With r2SCAN, we obtain for AgLa5 (P4/mmm) a bare intraband plasma frequency ħω_p of 2.88 eV, a lowest principal unscreened plasma frequency of 2.19 eV, a lowest-energy plasmon of 9.31 eV, a plasmonic figure of merit −ε′/ε″ at 633 nm of 0.37, a solar absorptance at zero transmittance of 36 % and a luminous transmittance of a 10 nm thick film of 22 %.